Q: What does DFT (LDA) give for a neutral Cd vacancy in rock-salt CdO (cell size N_atoms = 32)?
A: The net spin magnetisation per cell is 2.05 μ_B and the maximum local spin moment is 0.152 μ_B.

Task: estimate the DFT-PBEsol result for the neutral Mn self-interstitial in monoclinic Mn2V2O7 (manganese vanadium oxide) (C2/m) (cell size N_atoms = 33).
Answer: net spin magnetisation per cell 37 μ_B and maximum local spin moment 3.736 μ_B

Q: What does DFT (LDA) give for a neutral N vacancy (next to 1 Ge and 3 Mg) in MgGeN2 (P3m1) (under -2.25% of biaxial strain in the (0001) plane (on the ordered crystal's own axes), 36-atom cell) (remark: doubtful)?
A: The net spin magnetisation per cell is 0.107 μ_B and the maximum local spin moment is 0.014 μ_B.

Task: estimate the DFT-PBEsol result for Sb-site Pb (site 1 of 3) in a sheet of BiSb3Se2Te4 (1 out of 6) (remark: doubtful: the moment doesn't fit the electron count, so bands are partly filled on this k-mesh).
Answer: net spin magnetisation per cell 0.772 μ_B and maximum local spin moment 0.056 μ_B

Q: What does PBE+U+D3(BJ) give for Zn-site Cu in trigonal MgCdZnO3 (magnesium cadmium zinc oxide) (P3m1) (1 out of 4)?
A: The net spin magnetisation per cell is 1 μ_B and the maximum local spin moment is 0.672 μ_B.

Task: estimate the DFT-PBEsol result for Pb substituting for Al in SrLaAlO4 (I4mm) (1 in 5).
Answer: net spin magnetisation per cell 1 μ_B and maximum local spin moment 0.172 μ_B

Task: estimate the r2SCAN+rVV10 result for a neutral Si vacancy (site 7 of 9) in trigonal GeSi3 (P3m1) (cell size N_atoms = 48) (remark: doubtful).
Answer: net spin magnetisation per cell 0.219 μ_B and maximum local spin moment 0.023 μ_B

Q: What does DFT-PBEsol give for Ge-site In (site 2 of 3) in monoclinic Ge3Si3N8 (Pm) (1 out of 6) (remark: doubtful: the moment doesn't fit the electron count, so bands are partly filled on this k-mesh)?
A: The net spin magnetisation per cell is 0.676 μ_B and the maximum local spin moment is 0.163 μ_B.

Task: estimate the DFT-PBEsol result for a neutral Te-on-Cr antisite in a sheet of GeCrTe3 (cell size N_atoms = 30).
Answer: net spin magnetisation per cell 14 μ_B and maximum local spin moment 2.864 μ_B

Task: estimate the DFT (r2SCAN) result for Ta-site Zr in rhombohedral Li2TaNbO6 (lithium tantalum niobium oxide) (R3) (1 out of 4).
Answer: net spin magnetisation per cell 1 μ_B and maximum local spin moment 0.124 μ_B

Q: What does PBEsol+D3(BJ) give for Cd-site Au (site 1 of 2) in trigonal CdZnS2 (cadmium zinc sulfide) (P3m1) (x_Au = 25%) (remark: doubtful)?
A: The net spin magnetisation per cell is 0.073 μ_B and the maximum local spin moment is 0.023 μ_B.

Q: What does DFT-PBEsol give for a neutral N vacancy (3-fold site) in monoclinic NaSi2N3 (Cm) (cell size N_atoms = 36) (remark: doubtful: it relaxed to a cell whose proportions differ from the given one's by over 8%)?
A: The net spin magnetisation per cell is 0.999 μ_B and the maximum local spin moment is 0.146 μ_B.

Task: estimate the DFT-PBEsol result for Zr substituting for Ta in ferroelectric LiTaO3 (R3c) (1 in 8).
Answer: net spin magnetisation per cell 0.999 μ_B and maximum local spin moment 0.078 μ_B

Q: What does DFT (r2SCAN) give for P substituting for O (next to 2 Ta) in Ba2ScTaO6 (Amm2) (8.33% P)?
A: The net spin magnetisation per cell is 1 μ_B and the maximum local spin moment is 0.358 μ_B.

Q: What does DFT-PBEsol give for a neutral Cd-on-Pt antisite in rhombohedral CdPtF6 (cadmium platinum fluoride) (R-3) (cell size N_atoms = 32) (remark: doubtful: the moment doesn't fit the electron count, so bands are partly filled on this k-mesh)?
A: The net spin magnetisation per cell is 1.407 μ_B and the maximum local spin moment is 0.124 μ_B.

Q: What does PBE+D3(BJ) give for Se-site As in hexagonal Ga2TeSe (P63mc) (1 out of 8) (remark: doubtful: the moment doesn't fit the electron count, so bands are partly filled on this k-mesh)?
A: The net spin magnetisation per cell is 0.555 μ_B and the maximum local spin moment is 0.049 μ_B.